We ran SevenNet-l3i5+D3(BJ) (machine-learned potential) on BiSb3Se4Te2 (Pm) and found that its lowest ω_opt(Γ) (< 0 if imaginary) is 36.82 cm^-1.
We ran PBE+D3(BJ) on a sheet of WMoO4 (Cm) (1 layer) and found that its theoretical smallest direct gap is 1.740 eV.
We ran PBE0@PBE on Li2NbO6Ta (R3) and found that its theoretical largest energy gap near the Fermi level is 6.148 eV and its theoretical gap between the highest occupied and lowest unoccupied levels is 6.148 eV.
When As substituting for Te in NaAlSTe (Pmm2) (1 in 8) is calculated with r2SCAN, the substitution energy is 0.6 eV.
When Al3GaIn2P6 (P31m) is calculated with PBEsol, the theoretical energy gap is 1.4 eV.
When CdHgSr2 (Fm-3m) is calculated with MACE-MPA-0 (machine-learned potential), the energy of mixing ΔE_mix (reference states: SrCd and SrHg, both in space group Pm-3m) is 1.836 meV atom⁻¹.
When a neutral Li vacancy in LiCaSb (P4/nmm) (under +1% of biaxial strain in the (001) plane (on the ordered crystal's own axes), 24-atom cell, from the pure elements) is calculated with MACE-MPA-0 (machine-learned potential), the ΔEf is 1.3 eV.
When Cr7W6(10-11) surface (R-3m) (12.4 Å thick film) is calculated with PBE (remark: doubtful), the D(E) averaged from about 0.2 eV below to about 0.2 eV above EF is 1.066 states/eV per atom.
When AlGaSb2 (P-4m2) is calculated with PBE0, the theoretical energy gap is 1.6 eV.
We ran PBE on Ge2Si4VW2(010) surface (Fmmm) (8.0 Å thick film) and found that its D(E) averaged from about 0.2 eV below to about 0.2 eV above EF is 0.674 states/eV per atom.
We ran LDA on S3SeZn4(11-20) surface (P3m1) (5.7 Å thick film) and found that its IP is 6.3 eV.
We ran PBE on HgSe(10-10) surface (P3221) (4.9 Å thick film) and found that its ⟨dNN⟩ is 2.658 Å, its vertical distance between the film's topmost and bottommost nuclei is 4.609 Å and its shortest nearest-neighbor distance is 2.417 Å.